| formula | symmetry | functional | result | measured |
|---|---|---|---|---|
| Cs5MnOS3 | P-1 | DFT-PBE | crystallographic density D<sub>x</sub> 3.68 g/cc; atomisation energy per atom 3.06 eV/atom | - |
| FeAl2Cl8 | C2/m | r2SCAN+rVV10 | crystallographic density D<sub>x</sub> 2.37 g/cc; atomisation energy per atom 3.72 eV/atom | - |
| KCaCl3 | Pnma | r2SCAN+rVV10 | crystallographic density D<sub>x</sub> 2.21 g/cc; ΔE vs. competing phases -13 meV per atom; atomisation energy per atom 4.04 eV/atom | density 2.16 g/cm³ (chlorocalcite (orthorhombic)) |
| HO<sub>6</sub>RbRu<sub>2</sub> | Imm2 | r2SCAN+rVV10 | crystallographic density D<sub>x</sub> 5.48 g/cc; ΔE vs. competing phases 160 meV per atom; atomisation energy per atom 4.48 eV/atom; density of states at the Fermi level 0.11 per eV per atom | - |
| H<sub>4</sub>NaPd<sub>2</sub>Rb<sub>3</sub> | P2<sub>1</sub>/m | DFT-r2SCAN | crystallographic density D<sub>x</sub> 3.81 g/cc; ΔE vs. competing phases 39 meV per atom; atomisation energy per atom 2.35 eV/atom | - |
| Cl<sub>5</sub>PdRb<sub>2</sub>Tl | Pmma | DFT-r2SCAN | crystallographic density D<sub>x</sub> 4.00 g/cc; ΔE vs. competing phases 29 meV per atom; atomisation energy per atom 3.08 eV/atom | - |
| LuCuAs2 | P4/nmm | r2SCAN+rVV10 | crystallographic density D<sub>x</sub> 9.14 g/cc; ΔE vs. competing phases -17 meV per atom; atomisation energy per atom 4.58 eV/atom; density of states at the Fermi level 0.18 per eV per atom | - |
| FeB-type BMn | Pnma | DFT-r2SCAN | crystallographic density D<sub>x</sub> 6.56 g/cc; atomisation energy per atom 5.18 eV/atom; density of states at the Fermi level 0.193 per eV per atom | density 6.45 g/cm³ (orthorhombic, 298 K) |
| MoO<sub>6</sub>Sr<sub>2</sub>Ta | I4/m | r2SCAN+rVV10 | crystallographic density D<sub>x</sub> 7.05 g/cc; atomisation energy per atom 6.57 eV/atom | - |
| PbCu6O8 | Fm-3m | DFT-r2SCAN | crystallographic density D<sub>x</sub> 6.03 g/cc; ΔE vs. competing phases 13 meV per atom; atomisation energy per atom 4.04 eV/atom | density 6.1 g/cm³ (murdochite, calculated from unit cell, X-ray) |
| melilite-type Ba<sub>2</sub>FeGe<sub>2</sub>O<sub>7</sub> | - | r2SCAN+U | crystallographic density D<sub>x</sub> 4.90 g/cc; ΔE vs. competing phases -20 meV per atom | - |
| BaIn<sub>2</sub>MnO<sub>5</sub> | I4/mcm | DFT-r2SCAN | crystallographic density D<sub>x</sub> 7.08 g/cc; ΔE vs. competing phases 252 meV per atom; atomisation energy per atom 4.59 eV/atom | - |
| Ca3Rh4Si4 | I-43m | DFT-r2SCAN | crystallographic density D<sub>x</sub> 5.27 g/cc; ΔE vs. competing phases 6 meV per atom; atomisation energy per atom 5.20 eV/atom; density of states at the Fermi level 0.36 per eV per atom | - |
| MnFeGaS4 | I-4 | DFT-r2SCAN | crystallographic density D<sub>x</sub> 3.43 g/cc; ΔE vs. competing phases 23 meV per atom; atomisation energy per atom 4.01 eV/atom | - |
| AuFSr | P4/nmm | DFT-r2SCAN | crystallographic density D<sub>x</sub> 8.09 g/cc; atomisation energy per atom 4.46 eV/atom | - |
| Br<sub>2</sub>SeSn<sub>2</sub> | R-3m | r2SCAN+rVV10 | crystallographic density D<sub>x</sub> 5.11 g/cc; ΔE vs. competing phases 63 meV per atom; atomisation energy per atom 3.15 eV/atom | - |